With DFT (PBEsol), we obtain for a (100) film of BaFeSi3 (about 8 Å thick (on the ordered crystal's own axes), with Cu for the outermost Fe) an average distance from each atom to its closest neighbor of 2.499 angstrom, a z_max − z_min of the atomic positions of 6.877 angstrom and a nearest-neighbor distance between a substituted site and the rest of the film of 2.385 angstrom.
Calculations on an isolated sheet of hexagonal molybdenum(IV) telluride (P6_3mc) (1 layer) with DFT-LDA yield an ionisation energy of 5.15 eV. Experimentally, MoTe2 (P63/mmc) has an ionisation energy of 4.9 eV ((0001) face, photoemission).